According to PBEsol, a neutral Si-on-C antisite (Si_{C}) in hexagonal C2Nb4SiSn in P-6m2, #187 (32 atoms per supercell) has a density of states within about 0.4 eV of the Fermi level of 0.472 states/eV per atom.

At the r2SCAN level, La5YAs6 in C2/m shows a density of states within about 0.4 eV of the Fermi level of 0.092 states/eV per atom.

At the r²SCAN+SOC level, Ru-site Ti (Ti_{Ru}) in tetragonal yttrium ruthenium silicide YRuSi in P4/nmm, #129 (1 out of 8) shows a density of states within about 0.4 eV of the Fermi level of 0.667 states/eV per atom.

According to HSE06, a neutral Al-on-Ag antisite (Al_{Ag}) in orthorhombic AgCu4Al3 intermetallic in Pmma, #51 (32 atoms per supercell) has a density of states within about 0.4 eV of the Fermi level of 0.172 states/eV per atom.

At the r²SCAN+SOC level, a neutral vacant Mg site (Va_{Mg}) in cubic Mg4Bi3 intermetallic in I-43d, #220 (28 atoms per supercell) shows a density of states within about 0.4 eV of the Fermi level of 0.445 states/eV per atom.

At the r²SCAN+SOC level, NbVAl2 in P4/mmm shows a density of states within about 0.4 eV of the Fermi level of 0.617 states/eV per atom.

At the r2SCAN level, Mn-site Re (Re_{Mn}) (next to 12 Ni) in tetragonal Mn2FeCo2Ni7 intermetallic in P4mm, #99 (1 out of 8) shows a density of states within about 0.4 eV of the Fermi level of 0.723 states/eV per atom, a spin polarisation near the Fermi level of -36.70 %, a net spin moment of the cell of 69.27 μB and a largest spin moment on one atom of 3.691 μB.

At the PBEsol level, Ge3C in Imm2 shows a density of states within about 0.4 eV of the Fermi level of 0.125 states/eV per atom and an energy of mixing from Ge and C in the P63/mmc structure of 404.1 meV/atom.

At the HSE06 level, a neutral Nb-on-Al antisite (Nb_{Al}) (next to 8 Al, 1 Nb, 1 Ti and 2 W) in orthorhombic TiNb2WAl12 intermetallic in Cmm2, #35 (48 atoms per supercell) shows a density of states within about 0.4 eV of the Fermi level of 0.186 states/eV per atom.

At the PBEsol level, Ge-site As (As_{Ge}) (6-fold site) in trigonal C2Ge2TiV3 in P3m1, #156 (1 out of 8) shows a density of states within about 0.4 eV of the Fermi level of 0.581 states/eV per atom.

At the PBEsol level, Pt substituting for Ni (11-fold site) in MnNi5P in P4/mmm (1 in 20) shows a density of states within about 0.4 eV of the Fermi level of 0.618 states/eV per atom, a spin polarisation near the Fermi level of 36.99 %, a net spin moment of the cell of 16.84 μB and a largest spin moment on one atom of 3.355 μB.

According to r²SCAN+D3(BJ), a neutral Sn self-interstitial (Sn_{i}) in hexagonal zirconium tin telluride Zr3SnTe8 in P63mc, #186 (24 atoms per supercell) has a density of states within about 0.4 eV of the Fermi level of 0.293 states/eV per atom.

According to LDA, Ga-site Zn (Zn_{Ga}) in tetragonal gold copper gallium telluride AuCu2GaTe4 in I-42m, #121 (1 out of 4) has a density of states within about 0.4 eV of the Fermi level of 0.558 states/eV per atom.

According to EV93, Ni-site Cu (Cu_{Ni}) in tetragonal nickel hafnium germanide Ni2HfGe2 in I4/mmm, #139 (Cu doping level: 10%) has a density of states within about 0.4 eV of the Fermi level of 0.534 states/eV per atom.

According to HSE06, orthorhombic AgRh3Ni5 intermetallic in Fmm2, #42 has a density of states within about 0.4 eV of the Fermi level of 0.442 states/eV per atom, a spin polarisation near the Fermi level of -44.11 % and a largest spin moment on one atom of 1.104 μB.

At the PBEsol level, Mo2GaC MAX phase in P63/mmc shows a density of states within about 0.4 eV of the Fermi level of 0.574 states/eV per atom.

At the r2SCAN level, Ni-site Pd (Pd_{Ni}) in tetragonal BCNiTb in P4/nmm, #129 (1 out of 8) shows a density of states within about 0.4 eV of the Fermi level of 0.537 states/eV per atom, a spin polarisation near the Fermi level of -56.69 %, a net spin moment of the cell of 48.89 μB and a largest spin moment on one atom of 5.945 μB.

At the HSE03 level, a neutral vacant Mn site (Va_{Mn}) (14-fold site) in cubic manganese carbide Mn4C in Pm-3m, #221 (40 atoms per supercell) shows a density of states within about 0.4 eV of the Fermi level of 0.560 states/eV per atom, a spin polarisation near the Fermi level of -55.65 %, a net spin moment of the cell of 115 μB and a largest spin moment on one atom of 4.281 μB.

According to r2SCAN, Nb5Ge in Cmmm has a density of states within about 0.4 eV of the Fermi level of 0.803 states/eV per atom.

According to HSE06, a neutral vacant F site (Va_{F}) (site 1 of 2) in tetragonal rubidium palladium silver fluoride Rb2PdAgF6 in I4/mmm, #139 (30 atoms per supercell) (remark: doubtful: the run may have ended in a false, metastable or unconverged electronic or spin state) has a density of states within about 0.4 eV of the Fermi level of 0.152 states/eV per atom.

At the HSE03 level, cubic Cu7Zn intermetallic in Fm-3m, #225 shows a density of states within about 0.4 eV of the Fermi level of 0.229 states/eV per atom.

According to BEEF-vdW, TaW3S8 in Imm2 has a density of states within about 0.4 eV of the Fermi level of 0.243 states/eV per atom.

According to r²SCAN+SOC, P-site Se (Se_{P}) in tetragonal yttrium nickel phosphide YNiP2 in I-4m2, #119 (1 out of 18) has a density of states within about 0.4 eV of the Fermi level of 0.301 states/eV per atom.

At the r²SCAN+D3(BJ) level, S-site P (P_{S}) (site 3 of 3) in monoclinic MoS3Se7Ta4 in Cm, #8 (1 out of 9) shows a density of states within about 0.4 eV of the Fermi level of 0.516 states/eV per atom.

According to SG4, Nb12TaMo3 in Amm2 has a density of states within about 0.4 eV of the Fermi level of 1.148 states/eV per atom and an energy of mixing from Nb3Mo and Nb3Ta in the I4/mmm structure of -0.674 meV/atom.

At the N12 level, Hf-site Zr (Zr_{Hf}) in tetragonal hafnium tantalum germanide HfTaGe in I4/mmm, #139 (Zr doping level: 25%) shows a density of states within about 0.4 eV of the Fermi level of 0.492 states/eV per atom.

According to r²SCAN+D3(BJ)+SOC, HfZr4Se7Te3 in P3m1 has a density of states within about 0.4 eV of the Fermi level of 0.209 states/eV per atom.

According to AM05, a neutral P-on-Cu antisite (P_{Cu}) in cubic copper(I) tetrathiophosphate in P-43m, #215 (32 atoms per supercell) has a density of states within about 0.4 eV of the Fermi level of 0.116 states/eV per atom.

According to PBEsol, Ca4Mg in I4/m has a density of states within about 0.4 eV of the Fermi level of 1.175 states/eV per atom.

According to PBEsol, Mg-site Li (Li_{Mg}) in orthorhombic magnesium rhodium cobalt carbide MgRhCo2C in Pmmm, #47 (1 out of 6) has a density of states within about 0.4 eV of the Fermi level of 0.825 states/eV per atom, a spin polarisation near the Fermi level of -39.70 %, a net spin moment of the cell of 6.947 μB and a largest spin moment on one atom of 0.610 μB.

According to MN12-SX, Pt-site Zn (Zn_{Pt}) in tetragonal diplatinum silicide (Zn doping level: 12.5%) has a density of states within about 0.4 eV of the Fermi level of 0.241 states/eV per atom.

At the PBEsol level, a neutral Sn-on-Yb antisite (11-fold site) in Yb2Sn in P63/mmc (36-atom cell) shows a density of states within about 0.4 eV of the Fermi level of 0.223 states/eV per atom.